Eu3NbO6 (P21/c) / r²SCAN (remark: the magnetic order is undecided) / maximum local magnetic moment 6.49 μ_B / magnetization 1.63 T / energy of the lowest non-ferromagnetic order relative to the ferromagnetic state 4 meV per magnetic atom
Mn2Ti3O8 (C2/m, No. 12) / HSE / maximum local magnetic moment 4.23 μ_B / magnetization 0.00 T / energy of the lowest non-ferromagnetic order relative to the ferromagnetic state -3 meV per magnetic atom
SrTi2As2O (P4/mmm, No. 123) / r²SCAN / maximum local magnetic moment 0.37 μ_B / magnetization 0.00 T / absolute value of the spin polarization at E_F 0.00 % / energy of the lowest non-ferromagnetic order relative to the ferromagnetic state -16 meV per magnetic atom
Sc6Al2O (P-3m1, No. 164) / r²SCAN (remark: the magnetic order is undecided) / maximum local magnetic moment 0.21 μ_B / magnetization 0.20 T / absolute value of the spin polarization at E_F 17 %
TaFeB (Pnma, No. 62) / r²SCAN / maximum local magnetic moment 2.00 μ_B / magnetization 0.67 T / absolute value of the spin polarization at E_F 24 % / energy of the lowest non-ferromagnetic order relative to the ferromagnetic state 45 meV per magnetic atom
Cs24Pr7CrO24 (Cm, No. 8) / r2SCAN0 (remark: 4f moments left out; the magnetic order is undecided) / maximum local magnetic moment 1.54 μ_B / magnetization 0.01 T
Fe4Ni15As (P4/mmm) / r²SCAN (remark: the magnetic order is undecided) / maximum local magnetic moment 3.22 μ_B / magnetization 1.21 T / absolute value of the spin polarization at E_F 54 % / energy of the lowest non-ferromagnetic order relative to the ferromagnetic state 1 meV per magnetic atom
Sc2SnO (Pnma, No. 62) / r²SCAN / maximum local magnetic moment 0.19 μ_B / magnetization 0.05 T / absolute value of the spin polarization at E_F 58 %
Y7BiMn8Te8O48 (P-1, No. 2) / r2SCAN+U (remark: the magnetic order is undecided) / maximum local magnetic moment 3.36 μ_B / magnetization 0.00 T / energy of the lowest non-ferromagnetic order relative to the ferromagnetic state 0.0 meV per magnetic atom
HfMn6Ge6 (P6/mmm, No. 191) / r²SCAN / maximum local magnetic moment 2.42 μ_B / magnetization 0.00 T / absolute value of the spin polarization at E_F 0.00 % / energy of the lowest non-ferromagnetic order relative to the ferromagnetic state -15 meV per magnetic atom
Nb5Te8 (C2/m) / r2SCAN+rVV10 / maximum local magnetic moment 1.01 μ_B / magnetization 0.00 T / absolute value of the spin polarization at E_F 0.00 % / energy of the lowest non-ferromagnetic order relative to the ferromagnetic state -71 meV per magnetic atom
TmFe4Ge2 (P42/mnm, No. 136) / r²SCAN (remark: 4f moments left out) / maximum local magnetic moment 2.67 μ_B / magnetization 1.10 T / absolute value of the spin polarization at E_F 33 % / energy of the lowest non-ferromagnetic order relative to the ferromagnetic state 38 meV per magnetic atom
Ba5InIr4O18 (P1, No. 1) / r²SCAN (remark: the magnetic order is undecided) / maximum local magnetic moment 0.97 μ_B / magnetization 0.03 T / energy of the lowest non-ferromagnetic order relative to the ferromagnetic state -65 meV per magnetic atom
PdGe15Te8Se8 (P1, No. 1) / r²SCAN / maximum local magnetic moment 0.46 μ_B / magnetization 0.00 T / absolute value of the spin polarization at E_F 0.00 % / energy of the lowest non-ferromagnetic order relative to the ferromagnetic state -19 meV per magnetic atom
Sr2CeIrO6 (P21/c) / r2SCANh / maximum local magnetic moment 0.50 μ_B / magnetization 0.08 T / energy of the lowest non-ferromagnetic order relative to the ferromagnetic state 3 meV per magnetic atom
Fe3ZnB2 (C2/m, No. 12) / r²SCAN (remark: the magnetic order is undecided) / maximum local magnetic moment 2.26 μ_B / magnetization 0.00 T / absolute value of the spin polarization at E_F 0.00 % / energy of the lowest non-ferromagnetic order relative to the ferromagnetic state -3 meV per magnetic atom
K2NiF4-type Sr2MnO4 / r2SCAN+U / maximum local magnetic moment 2.55 μ_B / magnetization 0.00 T / energy of the lowest non-ferromagnetic order relative to the ferromagnetic state -57 meV per magnetic atom; vs experiment: ordered moment = 2.42 μB (K2NiF4 type, for Mn, along c, neutron diffraction)
Ba2CoF6 (I4/mmm, No. 139) / r²SCAN / maximum local magnetic moment 2.53 μ_B / magnetization 0.00 T / energy of the lowest non-ferromagnetic order relative to the ferromagnetic state -57 meV per magnetic atom
Fe2P2O7 (iron(II) diphosphate) (P-1, No. 2) / HSE / maximum local magnetic moment 3.39 μ_B / magnetization 0.00 T / energy of the lowest non-ferromagnetic order relative to the ferromagnetic state -3 meV per magnetic atom
Cu8Ga7MoO16 (P1, No. 1) / r2SCANh (remark: the magnetic order is undecided) / maximum local magnetic moment 1.13 μ_B / magnetization 0.09 T / energy of the lowest non-ferromagnetic order relative to the ferromagnetic state -4 meV per magnetic atom
Tb6C3Se2 (C2/m, No. 12) / r²SCAN (remark: 4f moments left out; the magnetic order is undecided) / maximum local magnetic moment 0.03 μ_B / magnetization 0.05 T / absolute value of the spin polarization at E_F 16 %
Ti10Sn3Sb3 (P-62m, No. 189) / r²SCAN / maximum local magnetic moment 0.43 μ_B / magnetization 0.09 T / absolute value of the spin polarization at E_F 1 % / energy of the lowest non-ferromagnetic order relative to the ferromagnetic state 11 meV per magnetic atom
ScCo6As4 (P-6m2) / r²SCAN / maximum local magnetic moment 1.04 μ_B / magnetization 0.00 T / absolute value of the spin polarization at E_F 0.00 % / energy of the lowest non-ferromagnetic order relative to the ferromagnetic state -11 meV per magnetic atom
CaFeP2O7 (P-1, No. 2) / r2SCAN+U / maximum local magnetic moment 3.50 μ_B / magnetization 0.00 T / energy of the lowest non-ferromagnetic order relative to the ferromagnetic state -2 meV per magnetic atom
Ge2V2O7 (C2/c, No. 15) / r2SCAN+U / maximum local magnetic moment 1.45 μ_B / magnetization 0.00 T / energy of the lowest non-ferromagnetic order relative to the ferromagnetic state -3 meV per magnetic atom
Sc15IrC8 (P3m1, No. 156) / r²SCAN (remark: the magnetic order is undecided) / maximum local magnetic moment 0.11 μ_B / magnetization 0.01 T / absolute value of the spin polarization at E_F 50 %
CeZrIn6 (P4/mmm, No. 123) / GGA-PBEsol (remark: the magnetic order is undecided) / maximum local magnetic moment 0.42 μ_B / magnetization 0.03 T / absolute value of the spin polarization at E_F 23 % / energy of the lowest non-ferromagnetic order relative to the ferromagnetic state 2 meV per magnetic atom
UGe3 (C2/m) / r²SCAN / maximum local magnetic moment 2.14 μ_B / magnetization 0.00 T / absolute value of the spin polarization at E_F 0.00 % / energy of the lowest non-ferromagnetic order relative to the ferromagnetic state -17.9 meV per magnetic atom
FeCo4Al (P3m1, No. 156) / r²SCAN / maximum local magnetic moment 2.99 μ_B / magnetization 1.65 T / absolute value of the spin polarization at E_F 57 % / energy of the lowest non-ferromagnetic order relative to the ferromagnetic state 97 meV per magnetic atom
HfTaV4 (P4/mmm, No. 123) / r²SCAN / maximum local magnetic moment 1.87 μ_B / magnetization 0.00 T / absolute value of the spin polarization at E_F 0.00 %
V15FeC8 (Cm, No. 8) / r²SCAN / maximum local magnetic moment 2.32 μ_B / magnetization 0.11 T / absolute value of the spin polarization at E_F 3 % / energy of the lowest non-ferromagnetic order relative to the ferromagnetic state 5 meV per magnetic atom
Ca8La8Fe8RhSn7O48 (P1, No. 1) / r2SCAN+U (remark: the magnetic order is undecided) / maximum local magnetic moment 4.02 μ_B / magnetization 0.01 T / energy of the lowest non-ferromagnetic order relative to the ferromagnetic state -16 meV per magnetic atom